First-principles data

Ni (Fm-3m), open ledge with line direction [11-2] on the (111)-oriented surface, 1 ML high, unreconstructed
functional: r²SCAN+rVV10 on rescaled PBEsol geometries
remark: not checked against measurements; fitted to a few narrow terraces
prefactor A of the repulsive energy per unit length A/w² between steps a distance w apart: 111 meV Å